Q: What does r2SCAN+rVV10 give for Gd2Cl5 (space group P21/m)?
A: The gadolinium 5d occupation number per atom is 1.6, the mean energy of the filled gadolinium 5d states measured from the valence band edge is -4.48 eV, the gadolinium 4f occupation number per atom is 7.0, the mean energy of the filled gadolinium 4f states measured from the valence band edge is -6.39 eV, the chlorine 3p occupation number per atom is 5.4 and the mean energy of the filled chlorine 3p states measured from the valence band edge is -5.07 eV.

Task: estimate the r²SCAN result for Sc3Al3C2O5 (space group P6_3/mmc).
Answer: oxygen 2p occupation number per atom 5.1 and mean energy of the filled oxygen 2p states measured from the valence band edge -6.26 eV

Task: estimate the r²SCAN result for Li2CdW2O8 (space group P-1).
Answer: cadmium 4d occupation number per atom 9.9, mean energy of the filled cadmium 4d states measured from the valence band edge -6.24 eV, tungsten 5d occupation number per atom 3.1, mean energy of the filled tungsten 5d states measured from the valence band edge -4.27 eV, oxygen 2p occupation number per atom 4.9 and mean energy of the filled oxygen 2p states measured from the valence band edge -2.60 eV

Q: What does r²SCAN give for BaAl3Ge2 (space group C2/m)?
A: The germanium 4p occupation number per atom is 3.3 and the band center ε_4p − EF of occupied Ge states is -2.96 eV.

Q: What does r2SCAN+rVV10 give for LaY2Sb3 (space group P-3m1)?
A: The antimony 5p occupation number per atom is 3.9 and the band center ε_5p − EF of occupied Sb states is -2.03 eV.

Q: What does r²SCAN give for Zr4GaGe3 (space group Pm)?
A: The germanium 4s occupation number per atom is 1.3, the band center ε_4s − EF of occupied Ge states is -9.26 eV, the germanium 4p occupation number per atom is 2.9 and the band center ε_4p − EF of occupied Ge states is -3.33 eV.

Q: What does r2SCAN+rVV10 give for Ni2AsS2 (space group P6_3/mmc)?
A: The sulfur 3p occupation number per atom is 4.5 and the band center ε_3p − EF of occupied S states is -3.63 eV.

Task: estimate the r2SCAN+U result for TlGdCu2F8 (space group I422).
Answer: gadolinium 4f occupation number per atom 7.0, mean energy of the filled gadolinium 4f states measured from the valence band edge -2.41 eV, copper 3d occupation number per atom 9.1, mean energy of the filled copper 3d states measured from the valence band edge -3.49 eV, fluorine 2p occupation number per atom 5.6 and mean energy of the filled fluorine 2p states measured from the valence band edge -3.29 eV

Task: estimate the r2SCAN+U result for CeU2O7 (space group C2/m).
Answer: cerium 5d occupation number per atom 1.3, mean energy of the filled cerium 5d states measured from the valence band edge -4.62 eV, cerium 4f occupation number per atom 0.8, mean energy of the filled cerium 4f states measured from the valence band edge -2.95 eV, uranium 6d occupation number per atom 1.5 and mean energy of the filled uranium 6d states measured from the valence band edge -4.46 eV

Q: What does r²SCAN give for YPd2Sn2 (space group I4/mmm)?
A: The yttrium 4d occupation number per atom is 1.9, the band center ε_4d − EF of occupied Y states is -1.96 eV, the palladium 4d occupation number per atom is 9.4, the band center ε_4d − EF of occupied Pd states is -3.29 eV, the tin 5s occupation number per atom is 1.3 and the band center ε_5s − EF of occupied Sn states is -8.04 eV.

Q: What does r²SCAN give for Y(HSO4)3·H2O (space group P-1)?
A: The oxygen 2p occupation number per atom is 4.9 and the mean energy of the filled oxygen 2p states measured from the valence band edge is -3.06 eV.

Q: What does r²SCAN give for MnNi2Cu (space group P4/mmm)?
A: The manganese 3d occupation number per atom is 5.7, the band center ε_3d − EF of occupied Mn states is -2.68 eV, the nickel 3d occupation number per atom is 8.9, the band center ε_3d − EF of occupied Ni states is -1.76 eV, the copper 3d occupation number per atom is 9.7 and the band center ε_3d − EF of occupied Cu states is -3.20 eV.